KCaBi (P-62m) was studied in r2SCAN+rVV10, where its calculated electronic band gap equals 0.62 eV.
Within HSE06 hybrid DFT, Cs$_2$TeO$_3$ (P321) is found to have a calculated electronic band gap of 4.69 eV.
LiBaP (P$\bar{6}$m2) was studied in r2SCAN+rVV10, where its calculated electronic band gap equals 1.01 eV.
InAl$_2$Sb$_3$ (Imm2) was studied in HSE06 hybrid DFT, where its calculated electronic band gap equals 1.58 eV.